First-principles data

r²SCAN+rVV10//rev-vdW-DF2 predicts that the reaction Ru(acac)3(g) + 57/2 O3(g) → Ru(s) + 9 CO2(g) + 6 CO(g) + 57/2 O2(g) + 21/2 H2O(g) (acac: acetylacetonate) (remark: this method missed its lab check, putting depositions too far uphill) has a ΔE_rxn (electronic) of -101.81 eV, a ΔG_rxn (200 °C, each gas at 1 bar) of -119.26 eV, a ΔG_rxn (300 °C, each gas at 1 bar) of -122.88 eV and a ΔG_rxn (400 °C, each gas at 1 bar) of -126.42 eV.
PBEsol ΔSCF on r²SCAN+rVV10 geometries gives a surface Hf atom (bonded to 7 O; 1.5 Å below the adsorbate-free surface's top heavy atom) beside intact adsorbed SF6 on hydroxylated monoclinic HfO2(-111), with 2.3 terminal OH and 2.3 bridging OH per nm² (coverage 0.76 per nm²) (remark: its lab check passed, but had no case like this; less sure for a transition metal in a compound) a Hf 4f7/2 core-level shift with respect to the substrate line of 0.30 eV.
PBE0-D3(BJ) on r²SCAN+rVV10 geometries gives the reaction Si-O + H2O → Si-OH + H-O of one molecule with one Si-O bond in borosilicate glass with an atomic ratio B:Si = 4:15 (modeled as Si30B8O72) (site selected as typical, Si–O distance 1.63 Å, first shell of 4 O for the attacked Si and 2 Si for the leaving O, Si–O–Si = 124°) (remark: the glass is a bond-switching model; a higher saddle may lie on the way) a theoretical transition-state band gap at Γ of 7.96 eV.
transition-state theory on HSE06-D3(BJ)//r²SCAN+rVV10 predicts that the reaction BH3(g) → BH2* + H* (dissociative adsorption; BH2 goes to the Si atom and H to the P atom) at the two atoms of one dimer (bare Si and bare P) on clean Si(001)-2×1 (2.36 nm² cell) (remark: r2SCAN+rVV10 missed its lab check on barriers; a lower path may exist; its electronic state is in doubt) has a base-10 logarithm of the rate constant (s⁻¹) at 400 °C, with the adsorbed state as the initial state of 6.0, a base-10 logarithm of the rate constant (s⁻¹) at 600 °C, with the adsorbed state as the initial state of 7.8, a base-10 logarithm of the rate constant (s⁻¹) at 800 °C, with the adsorbed state as the initial state of 9.0 and a base-10 logarithm of the rate constant (s⁻¹) at 1000 °C, with the adsorbed state as the initial state of 9.8.
transition-state theory on optB88-vdW//r²SCAN+rVV10 predicts that the reaction HfI4 → HfI4* (between the inhibitors) at a full inhibitor layer of pyridine (bound by pyridine → C5H4N* + ½ H2; 4.7 per nm²), less one molecule per cell, on bare W(110) (1.48 nm² cell, gas at 10 Pa) (remark: not checked against measurements; from a constrained structure, not a true saddle; the inhibitors move aside, over an unknown barrier; the top may be a constrained point on the way into the layer; with estimated vibrations) has a log10(r_net / s⁻¹) per site at 150 °C, competing reactions neglected of 1.1, a log10(r_net / s⁻¹) per site at 250 °C, competing reactions neglected of -1.9 and a log10(r_net / s⁻¹) per site at 350 °C, competing reactions neglected of -3.9.
HSE06 on r²SCAN geometries gives a Ga atom (neighbours O at 1.89, 1.92, 1.95 and 2.01 Å; H at 1.67 Å; nearest metal Ga at 3.00 Å; 1.67 Å from the defect) at interstitial H (charge -1; as H on metal; nearest metals Ga at 1.7 Å, Zn at 1.8 Å, Zn at 2.6 Å, In at 3.0 Å and Ga at 3.1 Å) in a-InGaZnO4 obtained at a quenching rate of 270 K ps⁻¹ (remark: such values missed their lab check; a learned potential made the glass; usually not the lowest form at this charge) a gallium-71 quadrupolar coupling C_Q of 20.1 MHz and an asymmetry parameter η of the electric field gradient tensor of 0.63.
ωB97M-V//ωB97X-D3(BJ) predicts that the gas-phase dissociative electron attachment e⁻ + InMe2(PH3) → InMe(PH3)⁻ + CH3 (remark: not checked against measurements) has a thermodynamic threshold energy at 0 K of 1.17 eV.
HSE06 gives a Si-on-Dy substitution in C-type Dy2O3 (at the 24d position, 6 × O at ⟨d⟩ = 2.28 Å) (remark: this charge state isn't settled) a shortest Si–O separation, defect charge +1 of 1.68 angstrom, a distance of the Si atom from the lattice site, charge +1 of 0.35 angstrom, a shortest Si–O separation, defect charge 0 of 1.66 angstrom, a distance of the Si atom from the lattice site, charge 0 of 0.38 angstrom, a shortest Si–O separation, defect charge -2 of 1.72 angstrom and a distance of the Si atom from the lattice site, charge -2 of 1.07 angstrom.
r2SCAN predicts that a Ga atom (neighbours O at 1.81, 1.84 and 1.85 Å; H at 1.58 Å; nearest metal In at 3.01 Å; 1.58 Å from the defect) at an O vacancy holding two H (charge +2; as one H on metal and a hydroxyl; the missing O was bonded to 1 In and 2 Ga; nearest metals Ga at 1.7 Å, Ga at 2.2 Å, In at 2.4 Å, In at 3.2 Å and Ga at 3.4 Å) in amorphous In-Ga oxide (In:Ga = 3:1) (remark: such values missed their lab check; a learned potential made the glass; includes a lasting rearrangement of the glass) has a gallium-71 quadrupolar coupling C_Q of -11.6 MHz and an asymmetry parameter η of the electric field gradient tensor of 0.81.
RPBE//rev-vdW-DF2 predicts that the decomposition of chemisorbed or physisorbed AlClF2 to surface-bound AlClF and F on Al/Ir-terminated IrAl(110) has an activation energy (E_a) relative to the adsorbed reactant state of 0.71 eV and a transition-state level on the energy profile, with the gas-phase reactant as zero of -0.77 eV.
RPBE on r²SCAN+rVV10 geometries gives single Mn atom on freestanding 1T-ZrS2 monolayer with one S vacancy in the top S layer (remark: the same calculation in r2SCAN+rVV10 missed its lab check) a saddle-point energy for permeation relative to the free atom of -0.51 eV and an energy relative to an adatom on the pristine sheet at the transition state for passing through of 1.98 eV.
rev-vdW-DF2 predicts that NH2NH adsorbed on Mo(110) already carrying 5.3 Cl adatoms per square nanometre (slab cell with a surface area of 1.12 nm²) (remark: the layer rearranges into a higher form than its reference, and a lower one may exist) has a minimum adsorbate–surface N–Mo distance of 2.13 angstrom, a N–H bond length in the adsorbate of 1.03 angstrom and an intramolecular N–N bond length of the adsorbed species of 1.46 angstrom.
transition-state theory on HSE06-D3(BJ)//r²SCAN+rVV10 predicts that the reaction OH* + iPrOH → OiPr* + H2O (iPrOH = isopropanol) on methylated amorphous SiO2 with 2.8 Si-CH3/nm² and 1.4 OH/nm² (model of SiOCH) (1.45 nm² slab cell, gas phase at 10 Pa) (remark: r2SCAN+rVV10 missed its lab check on sticking probabilities; one patch of a glass that a learned potential made; the slab may have a lower form) has a log10(r_net / s⁻¹) per site at 150 °C, competing reactions neglected of -8.2, a log10(r_net / s⁻¹) per site at 250 °C, competing reactions neglected of -6.9, a log10(r_net / s⁻¹) per site at 350 °C, competing reactions neglected of -6.0 and a log10(r_net / s⁻¹) per site at 450 °C, competing reactions neglected of -5.3.
LAK + Boltzmann transport with a constant mean free path predicts that LaNi2Si in R-3m (relaxed using the r2SCAN functional) (remark: the same calculation in r2SCAN missed its lab check; so anisotropic that a polycrystal's value can lie far from the mean) has an apparent carrier density 1/(e·abs(⟨R_H⟩)) at 295 K of 2.29 ×10²² cm⁻³ and a μ_H(295 K) per nm of mean free path of 2.31 cm²/(V s).
HSE06 gives oxygen vacancy in TiN(001)/m-HfO2(010)/TiN(001) stack (+7.5 O/nm²) (1.6 Å from the outermost electrode layer at interface 1, site with 1 Hf + 1 Ti nearest neighbours, areal density 9.4×10¹³ cm⁻²) (remark: one site in one model; only metastable here; only its sign was checked against measurements) an electron Schottky barrier shift (positive if the effective work function rises) of -0.22 eV.
ωB97X-D3(BJ) gives gaseous SnCl3(OSiH3)⁻ (doublet, anion of: trichloro(siloxo)tin) an E_ZPE of 0.879 eV.
PBE0-D3(BJ)//ωB97X-D3(BJ) gives ion-pair production in the gas phase (e + SiH3Cl → SiH2Cl⁺ + H⁻ + e) (remark: not checked against measurements) a thermodynamic threshold energy at 0 K of 11.08 eV.
HISS predicts that one Cl atom replacing one O atom in amorphous In-Ga-Zn oxide (In:Ga:Zn atomic ratio 1:1:2) (O site originally coordinated by three Zn (1.93, 2.01, 2.11 Å) and one In (2.08 Å)) (remark: a learned potential made the glass; not checked against measurements; one site in one model) has an energy of reaction of ½Cl2 with the oxygen vacancy of charge 0 to give a filled site of charge +1 (Fermi level at the bottom of the conduction band, negative if energetically favourable) of -1.26 eV and an energy of reaction of ½Cl2 with the oxygen vacancy of charge +2 to give a filled site of charge +1 (Fermi level at the bottom of the conduction band, negative if energetically favourable) of -2.94 eV.
r²SCAN+rVV10 gives the ZrCl4/InP(110) adsorption system with a bare substrate (non-dissociative adsorption, θ = 0.68 nm⁻²) a sum of the net atomic Bader charges over the adsorbate of -0.30 e and an adsorption-induced vacuum level shift of 0.45 eV.
transition-state theory on optB88-vdW//r²SCAN+rVV10 predicts that the reaction HfCl4 → HfCl3* + Cl* at a full inhibitor layer of 3-hexyne (bound by hexyne → C6H9* + ½ H2; 2.7 per nm²) on bare Cu(111) (1.48 nm² cell, gas at 10 Pa) (remark: not checked against measurements; the inhibitors move aside, over an unknown barrier; with estimated vibrations) has an Arrhenius activation energy of the reaction from the adsorbed state at 250 °C of 0.50 eV, a log10(k/s⁻¹) from the adsorbed state at 250 °C of 8.3, a log10(k_rev/s⁻¹) at 250 °C of 11.4 and a log₁₀ of the forward reaction rate per surface site (s⁻¹) at 250 °C, back reaction ignored of 3.5.
PBE0-D3(BJ) gives gaseous Ir(thd)(CO)2 (thd: 2,2,6,6-tetramethyl-3,5-heptanedionato) a dipole moment of 4.60 D, an E_HOMO of -6.81 eV, a theoretical HOMO-LUMO energy gap of 5.16 eV, an E_ZPVE of 791.3 kJ mol⁻¹, a standard molar entropy at 298 K of 606 J/(mol K) and a strongest infrared absorption peak, harmonic wavenumber of 2096 cm^-1.
HSE06 predicts that O on N's site next to interstitial H in wurtzite AlN in P63mc (in its lowest form at each charge) (remark: not checked against measurements) has a relaxation volume ΔV_rel of the 0 charge state of 2.3 Å^3, a formation energy sensitivity to equibiaxial tensile strain in the (001) plane for the defect with charge 0, ∂E_form/∂ε of -2 meV/% and a ∂E_form/∂ε for [100] uniaxial loading with free lateral relaxation, tensile strain positive, charge 0 of -1 meV/%.
B2GP-PLYP-D3(BJ)//ωB97X-D3(BJ) predicts that gaseous Ir(hfac)(C2H4)2 (name: bis(ethylene)(hexafluoroacetylacetonato)iridium) (remark: not checked against measurements) has a vertical ionization potential of 8.12 eV, an adiabatic ionization energy of 7.94 eV, a vertical electron affinity EA_v of 1.29 eV, an electron affinity (adiabatic) of 1.76 eV and a vertical detachment energy of the anion of 2.02 eV.
RPBE//rev-vdW-DF2 gives SiCl2CH3 adsorbed on Si-terminated IrSi(011) (axes b < a < c) (remark: the same calculation in rev-vdW-DF2 missed its lab check) a ΔE_f [CH4(g)/SiH4(g)/HCl(g)/H2(g) reference] of -1.80 eV.